Formula & Case & Theory & Remark & Percolation barrier for migration, referenced to the deepest site, charge +2 [eV] \\
\hline
an O vacancy in amorphous InGaZnO4 & 168-atom sample no. 6 & HISS & a learned potential made the glass; not checked against measurements; the highest saddle's energy is only estimated & 1.50 \\